DFT results

r2SCAN+rVV10 gives K3NaU2Se6 (potassium sodium uranium selenide) [C2/m] a Vzz(Na) of 0.28 ×10²¹ V/m², an asymmetry parameter η of the Na EFG tensor of 0.24, an absolute value of the nuclear quadrupole coupling constant of sodium of 0.695 MHz and a highest-frequency Na NQR line of 0.351 MHz.

r2SCAN+rVV10 predicts that C3H6Cl9N7OP6 [P-1] has a carbon 2p occupation number per atom of 3.0, a C 2p-band center vs. VBM (occupied states) of -4.45 eV, a hydrogen 1s occupation number per atom of 0.7, a H 1s-band center vs. VBM (occupied states) of -4.67 eV, a phosphorus 3p occupation number per atom of 1.5 and a P 3p-band center vs. VBM (occupied states) of -5.99 eV.

DFT-r2SCAN predicts that intermetallic CaY3Au4 [R-3m] has a calculated bandgap energy of 0.00 eV.

r2SCAN+U gives Mg2Nb2MoO8 [C2/c] an average volume per atom of 11.4 Å³/atom.

DFT-r2SCAN predicts that GdY3(PO4)4 [Cm] has a saturation magnetisation μ_0M_s of 0.28 T.

DFT-r2SCAN gives Pd6Sn2Ge [P-62m] an interband ε2 averaged over 800–2500 nm of 19.

r2SCAN+rVV10 predicts that Cu2MoSe4 (copper molybdenum selenide) [P-42m] has a NN Mo–Se separation of 2.36 angstrom and a NN Cu–Se separation of 2.40 angstrom.

DFT-r2SCAN predicts that intermetallic CuAu5 [Cmmm] has a ρλ product along the least favorable axis of 10.1 ×10⁻¹⁶ Ω m².